Simulation summary

r2SCAN meta-GGA predicts that neutral V_{O} in normal spinel Mg₂O₄Sn (space group Fd3̄m, no. 227) (under oxygen-rich conditions) has a formation energy of 3.98 eV.